Computed values

Crystal & Space group & Case & Method & Remark & Result & experimental value \\
\hline
Ge3Si3N8 & Cc & In substituting for Ge (site 1 of 3), 1 in 6 & r2SCAN meta-GGA & doubtful: it includes the strain energy of another functional's geometry & substitution energy E$_{sub}$ 3.1 eV & - \\
Eu$_{3}$Ni$_{4}$In$_{4}$ & I$\bar{4}$3m, No. 217 & - & PET-OMat-S (machine-learned potential) & - & B$_{0}$ 64 GPa & - \\
Tl$_{2}$HF & - & two-dimensional crystal & DFT (PBE) & doubtful & IP 4.7 eV & - \\
1T-PtSSe & - & - & PBE+D3(BJ) & - & lattice constant a 3.679 Å; lattice parameter c 4.692 Å; crystallographic density D$_{x}$ 9.242 g/cm^3; average nearest-neighbour interatomic distance 2.453 Å; mean interlayer spacing ⟨d⟩ 4.692 Å & - \\
AgLi$_{5}$AlSn & R3m, No. 160 & $\mathrm{Pb_{Ag}}$ center, 1 in 4 & DFT (PBEsol) & - & lattice constant a 4.611 Å; lattice parameter c 22.53 Å; avg. dopant–NN distance (14 neighbors) 3.098 Å; relative change in volume per atom 2.909 % & - \\
AlGaAs2 & P3m1 & (11-20) surface, 16.0 Å film & PBE+D3(BJ) & - & conduction band minimum below the vacuum level 3.8 eV & - \\
Ni$_{2}$GeSi & Pmn2$_{1}$, No. 31 & (100) surface plane, 5.0 Å film & DFT-LDA & - & D(E) averaged from about 0.2 eV below to about 0.2 eV above E$_{F}$ 0.497 states/eV per atom & - \\
Hf$_{2}$ZrS$_{2}$Se$_{4}$ & Cm, No. 8 & - & r²SCAN+rVV10 & doubtful: it includes the strain energy of another functional's geometry & heat of formation -1.7 eV per atom & - \\
Sn$_{3}$S$_{2}$O$_{4}$ & - & two-dimensional crystal & HSE03 & - & theoretical band gap 3.8 eV & - \\
RuMo & R$\bar{3}$m, No. 166 & (11$\bar{2}$0) surface plane, 5.5 Å film & DFT (PBE) & - & surface energy 2.5 J m⁻² & - \\
GeSi$_{3}$ & Pmn2$_{1}$, No. 31 & neutral $\mathrm{V_{Ge}}$ center, under +1.5% of biaxial strain in the (001) plane, 32-atom cell & LAK & - & net μ$_{spin}$ per cell 2 Bohr magnetons; maximum local spin moment 0.173 Bohr magnetons & - \\
rhombohedral bismuth iron oxide & R3c, No. 161 & $\mathrm{Si_{Bi}}$ center, 1 in 6 & r²SCANh & doubtful & theoretical largest gap near E$_{F}$ 1.244 eV & - \\
CrPt3Se8 & P2/m & sheet, 1 layer & PET-OMat-S (machine-learned potential) & doubtful: it includes the strain energy of another functional's geometry & heat of formation -0.4 eV per atom & - \\
CoCuSi4 & R-3m & (11-20) surface, 5.8 Å film & r2SCAN meta-GGA & - & theoretical band gap 0.0 eV & - \\
Fe$_{2}$SSe & P4mm, No. 99 & - & DFT (PBEsol) & - & D(E) averaged from about 0.2 eV below to about 0.2 eV above E$_{F}$ 0.637 states/eV per atom; average Fermi velocity 2.746 10⁵ m/s & - \\
In$_{4}$Al$_{2}$As$_{5}$Sb & Cm, No. 8 & neutral $\mathrm{Sb_{As}}$ center (site 4 of 5), 36-atom cell, from the pure elements & revPBE & doubtful: it includes the strain energy of another functional's geometry & defect formation enthalpy ΔH$_{f}$ 0.8 eV & - \\
dhcp aluminium & - & (0001) surface plane, 7.1 Å film & PBEsol+D3(BJ) & - & theoretical band gap 0.0 eV & bulk Al (Fm-3m): band gap = 0 eV (a metal, no gap) \\
Mg$_{4}$SeTe$_{3}$ & Cm, No. 8 & (010) surface plane, 6.8 Å film & DFT (PBE) & - & IP 5.8 eV & - \\
FePt2Ni & Pmmm & (110) surface, 6.5 Å film & DFT (PBEsol) & - & surface energy 2.0 J m⁻² & - \\
CoNiAl$_{2}$ & Pmma, No. 51 & neutral $\mathrm{Co_{Ni}}$ center, 32-atom cell, from the pure elements & r2SCAN meta-GGA & doubtful: it includes the strain energy of another functional's geometry & defect formation enthalpy ΔH$_{f}$ -0.1 eV & - \\
trilithium nitride (Li$_{3}$N) & P6/mmm, No. 191 & $\mathrm{Pt_{Li}}$ center (2-fold site), under +1% of biaxial strain in the (0001) plane, 1 in 24 & DFT (PBE) & - & net μ$_{spin}$ per cell 1 Bohr magnetons; maximum local spin moment 0.401 Bohr magnetons & - \\
argentic fluoride (AgF$_{2}$) & P2$_{1}$/c, No. 14 & two-dimensional crystal, 1 layer & DFT-LDA & - & D(E) averaged from about 0.2 eV below to about 0.2 eV above E$_{F}$ 0.828 states/eV per atom & - \\
HfZrTi$_{2}$S$_{8}$ & P2/m, No. 10 & $\mathrm{Sb_{Ti}}$ center (site 1 of 2), 1 in 4 & DFT (PBE) & doubtful & net μ$_{spin}$ per cell 0.094 Bohr magnetons; maximum local spin moment 0.024 Bohr magnetons & - \\
WTi$_{4}$C$_{5}$ & R$\bar{3}$m, No. 166 & $\mathrm{S_{C}}$ center (site 2 of 3), 5% S & DFT (PBEsol) & - & D(E) averaged from about 0.4 eV below to about 0.4 eV above E$_{F}$ 0.293 states/eV per atom & - \\
MoGeSi & I4mm, No. 107 & - & DFT (PBEsol) & - & D(E) averaged from about 0.4 eV below to about 0.4 eV above E$_{F}$ 0.180 states/eV per atom & - \\
chalcopyrite AgInSe2 & I-42d & Sn substituting for In, 1 in 8 & HSE06 hybrid DFT & - & net μ$_{spin}$ per cell 0.999 Bohr magnetons; maximum local spin moment 0.073 Bohr magnetons & - \\
Ge$_{3}$Si$_{2}$C & P3m1, No. 156 & neutral $\mathrm{C_{Si}}$ center (site 1 of 2), 24-atom cell & rSCAN & - & D(E) averaged from about 0.4 eV below to about 0.4 eV above E$_{F}$ 0.093 states/eV per atom & - \\
BiSbTe$_{3}$ & - & two-dimensional crystal & r²SCAN+D3(BJ) & doubtful & IP 5.4 eV & - \\
SnGe$_{2}$Bi$_{3}$Sb$_{3}$Se$_{12}$ & - & two-dimensional crystal & DFT (PBE) & - & theoretical band gap 0.0 eV & - \\
GeSiO4 & P21212 & (010) surface, 7.0 Å film & DFT (PBEsol) & doubtful: it includes the strain energy of another functional's geometry & surface energy 1.4 J m⁻² & - \\
WSSe & R3m, No. 160 & two-dimensional crystal, 2 layers & HSE06@PBE & doubtful & conduction band minimum below the vacuum level 4.3 eV & - \\
HfTiTa$_{2}$O$_{8}$ & I4/mmm, No. 139 & - & DFT (PBEsol) & - & crystallographic density D$_{x}$ 9.855 g/cm^3; average nearest-neighbour interatomic distance 2.128 Å; lattice constant a 4.944 Å; lattice parameter c 9.873 Å; mean Hf–neighbor distance (8 nearest neighbors) 2.161 Å; mean Ti–neighbor distance (8 nearest neighbors) 2.156 Å & - \\